| Crystal | Symmetry | System | Functional | Remark | Result |
|---|---|---|---|---|---|
| FeNiPt2 | P4/mmm | - | DFT-HSE06 | doubtful: the run may have ended in a false, metastable or unconverged electronic or spin state | electronic DOS in a window of about ±0.4 eV centered on the Fermi energy 0.322 states/eV per atom; spin polarisation of the electronic states near the Fermi level -46.29 %; largest atomic spin magnetic moment 3.713 Bohr magnetons |
| VCo3 | Pm-3m | Ni substituting for Co, 1 in 24 | DFT-r2SCAN | - | electronic DOS in a window of about ±0.4 eV centered on the Fermi energy 0.795 states/eV per atom |
| BeCu2GeSe4 | I-42m | - | v2-sregTM | - | electronic DOS in a window of about ±0.4 eV centered on the Fermi energy 0.133 states/eV per atom |
| tantalum disilicide | P3_212 | point defect Ga_{Si}, 1 out of 18 | TASK | - | electronic DOS in a window of about ±0.4 eV centered on the Fermi energy 0.258 states/eV per atom |
| BiMg2Pd | P4/mmm | neutral point defect V_{Pd}, supercell of 32 atoms | DFT-PBEsol | - | electronic DOS in a window of about ±0.4 eV centered on the Fermi energy 0.352 states/eV per atom |
| Al2CuZr | C2/m | - | AM05 | - | electronic DOS in a window of about ±0.4 eV centered on the Fermi energy 0.329 states/eV per atom |
| Nb3Te4 | P6_3/m | - | optB88-vdW | - | electronic DOS in a window of about ±0.4 eV centered on the Fermi energy 0.481 states/eV per atom |
| Y8CP3S4 | R-3m | Lu substituting for Y (next to 1 C, 2 P and 3 S), 1 in 16 | DFT-r2SCAN | - | electronic DOS in a window of about ±0.4 eV centered on the Fermi energy 0.261 states/eV per atom |